DFT results

Within r2SCAN+rVV10 with HSE06 band edges, monolayer PbI2 on NbSe2 (remark: this method failed a lab check: a barrier's change between two contacts, against spectra) is found to have a hole barrier of 1.10 eV.

an Ir<sub>3</sub>Si(001)/Bi<sub>2</sub>GeTe<sub>4</sub>(0001) Schottky contact was studied in r2SCAN+rVV10 with HSE06 band edges (remark: this method failed a lab check: a barrier's change between two metals on one substrate), where its hole barrier equals 0.648 eV.